a-HfO<sub>2</sub> with an OH site density of 6.7 sites/nm², reaction O-H* + Y(MeCp)3 → O-Y(MeCp)2* + MeCpH (Y(MeCp)3 = tris(methylcyclopentadienyl)yttrium) at a full inhibitor layer of (dimethylamino)trimethylsilane (bound by SiMe3(NMe2) + H* → SiC3H9* + C2H7N; 2.5 per nm²), 1.19 nm² cell by ωB97M-V//r2SCAN+rVV10 (remark: not checked against measurements; a surface atom is drawn up, over an unknown barrier; one patch of a glass that a learned potential made) => reaction energy (from the separated reactants to the adsorbed products) 0.87 eV, reaction energy (from the separated reactants to the separated products) 1.56 eV